Calculated properties

When the reaction cyclo[C(C(C)(CH2))CHCHCCHCH]* + O* → cyclo[C(C(C)(CH))CHCHCCHCH]* + OH* on Ru(10-11) is calculated with rev-vdW-DF2 (remark: not checked against measurements), the reaction energy for separately adsorbed reactants and products is 0.57 eV.
When W-segregated Mo(110)/wz-AlN(000-1) coincidence interface, N-terminated (one solute per 0.84 nm² of interface, lattice-matched at 6:5 surface cells with a 19.5° twist, mismatch strain of 1.4% and -0.6% taken up by AlN) is calculated with r2SCAN meta-GGA (remark: this method missed its lab check; an idealized interface, with no sites tried inside the AlN; includes a transfer of charge that parted faces wouldn't have), the Rice-Wang embrittlement energy per solute atom, signed negative for embrittlers and positive for cohesion enhancers, solute ending up on the AlN fracture surface is -1.77 eV and the solute-induced change in the work of separation per unit area, with the solute left on the AlN fracture surface is -0.34 J/m².
We ran optB88-vdW//rev-vdW-DF2 on MoHOCl2(ads) → MoOCl2(ads) + H(ads) on the Mo(110) surface (remark: the same calculation in rev-vdW-DF2 missed its lab check; a pose with a barely broken bond is lower; only an estimate, as no saddle converged) and found that its activation energy from the adsorbed reactant is 0.09 eV.
We ran optB88-vdW//rev-vdW-DF2 on the surface reaction COH_ads → OH_ads + C_ads at the Al/Co-terminated (110) surface of CoAl (remark: not checked against measurements) and found that its reaction energy for separately adsorbed reactants and products is -0.27 eV.
When the gas-phase reaction ZnMe(NSi2H6) → ZnMe + NSi2H6 (NSi2H6: disilylamido) is calculated with PBE0-D3(BJ), the d(Zn-N) to the leaving ligand in the reactant is 1.832 Å, the Σ(Wiberg-Mayer bond orders) to the leaving ligand is 0.37, the relaxed bond force constant k_relaxed for the bond that dissociates is 295 N/m, the sum of Bader atomic charges over the leaving ligand in the reactant is -0.61 e and the electronic dissociation energy to frozen fragments is 404 kJ/mol.
We ran LDA on r²SCAN+rVV10 geometries on a free-standing (101) film of 8 cation layers cut from polar orthorhombic (Pca21) HfO2 (polar axis c, with 1 HF taken up on each face per 36 Å² cell) (remark: not checked against measurements; includes the effect of the field from its faces' net charge) and found that its slab energy in excess of the bulk crystal and free HF at 0 K, divided by the total area of both surfaces is 0.846 J/m², its E_rel w.r.t. monoclinic P21/c bulk and HF(g) at 0 K is 288.9 meV per cation and its average adsorption energy E_ads per HF molecule, referenced to the clean slab (negative if favourable) is -3.089 eV.
When H interstitial near the Si3N4–Si(001) interface (d = 0.2 Å into Si from interface 2, N-bonded (1) for q = +1, Si-bonded (1) for q = -1) is calculated with TASK (remark: one site in one model; one charge is only metastable; includes a wider rearrangement of the stack; the same calculation in HSE06 missed its lab check), the ε(0/-1) − E_VBM, Si is -0.25 eV.
When amorphous indium zinc oxide (In:Zn = 1:2 in atomic ratio) with interstitial hydrogen (charge -1, hydroxyl O bonded to Zn at 1.99, 2.04 and 2.06 Å, next O at 2.71 Å from H) is calculated with r2SCAN meta-GGA (remark: a learned potential made the glass; this method's wavenumbers just missed their lab check), the harmonic O-H stretching frequency is 3604 1/cm, the O–H bond distance is 0.969 Å and the QTAIM charge of H is 0.55 e.
We ran DFT-LDA on TiO2:Ga (rutile, 2 Ga_Ti + 1 V_O in 8 f.u.) (lowest-energy arrangement considered, (101) film with in-plane lattice parameters fixed to those of RuO2, SG P1, axes as in ideal rutile) (remark: not checked against measurements; for one orientation of the dopants; undoped rutile TiO2 comes out much too soft; includes local shifts around the defects) and found that its average polar displacement of Ti along a is 0.050 Å, its mean Ti polar displacement along the b axis is 0.056 Å, its average polar displacement of Ti along c is 0.066 Å and its formal-charge ionic polarization is 10.9 μC cm⁻².
When tetragonal (P42/nmc) ZrO2 with Ce on 6.25% of the cation sites (clamped to the polar phase's (111) plane at -1% biaxial strain, in its own lowest orientation, one quasi-random Zr30Ce2O64 cell) is calculated with DFT (PBEsol) (remark: the same calculation in r2SCAN+rVV10 missed its lab check), the mean static dielectric constant at fixed strain is 50.3, the static κ normal to the film at fixed strain, fourfold axis about 55° off the film normal is 61.6, the lowest principal clamped static permittivity ε^S is 21.1, the intermediate principal static dielectric constant at constant strain is 49.6 and the largest principal static εr at constant strain is 80.3.
We ran HSE06-D3(BJ)//r²SCAN+rVV10 on the etch step (*N)2SiF2 + HCl(g) → (*N)SiClF2 + *NH (HCl breaking the Si-N back bond; once the site has reacted with 1 HF) on amorphous Si3N4 with 4.3 F and 4.3 NH per nm² (at the Si that starts bonded to F at 1.58, F at 1.58, N at 1.72 and N at 1.74 Å, whose 1.72 Å bond breaks, 1.16 nm² cell) (remark: not checked against measurements; one patch of a glass that a learned potential made; one site of one small amorphous model; the surface is metastable, as it has a lower form) and found that its energy change on adsorption of the intact reactant (negative if bound) is -0.34 eV and its energy change on forming the product from the separated reactants at the most favourable site identified is -0.99 eV.
We ran ωB97M-V/SMD//B3LYP-D4 on the aqueous wet-etch step in which two HF together break the Ta-O bond of the Ta2O5 model TaO(OH)2-OTaO(OH)2 (pathway with the new ligand coordinating to the metal first, 3 additional explicit waters, preformed etchant complex at 1 mol/L) (remark: this method missed its lab check; the change with temperature is unreliable; the metal has fewer neighbors than in many solids, so may react far more easily than its film; the metal may hold too few waters; ωB97M-V's barriers on metals are below measured ones; forms with a further bridge, which can be much lower, were left out) and found that its activation free energy at 80 °C (largest rise from the reactants or any earlier minimum) is 75.0 kJ/mol and its base-10 logarithm of the per-bond Eyring rate in s⁻¹ at 80 °C and a pre-associated etchant concentration of 1 mol L⁻¹ is 1.8.
When the gas-phase reaction BH2OH → BHOH + H is calculated with a collision-limit estimate on CCSD(T)//PBE0-D3(BJ) with Lindemann falloff (remark: not checked against measurements), the log10 of the upper limit to the rate constant in s⁻¹ at 300 °C in 100 Pa of N2 is -25.8.
When Ni(CO)3 adsorbate on NiSi2(111), Si-terminated is calculated with r²SCAN+rVV10//rev-vdW-DF2 (remark: the same calculation in rev-vdW-DF2 missed its lab check), the formation energy relative to Ni(s), CH4(g), H2O(g) and H2(g) is 5.91 eV.
When the gas-phase reaction InH2Ph → InH + C6H6 is calculated with PBE0-D3(BJ) (remark: not checked against measurements), the reaction enthalpy at 298 K is -12.1 kJ/mol and the ΔS(298 K, 1 bar) for the reaction is 116 J/(mol K).
When an O atom (of a hydroxyl; neighbours In at 2.18 Å (which has 5 O), In at 2.20 Å (6 O); H at 0.970 Å; 0.97 Å from the defect) at interstitial H (charge +1; as a hydroxyl; nearest metals In at 2.6 Å, In at 2.6 Å, Ga at 2.8 Å, Zn at 3.4 Å and In at 3.5 Å) in a-InGaZnO4 at a low density of 4.75 g/cm³ is calculated with r²SCAN ΔSCF (remark: a learned potential made the glass; without the cell's charged background, about 0.2 eV higher per unit of positive charge), the O 1s core-level shift (CLS) from the mean O binding energy in the pristine film is 1.47 eV.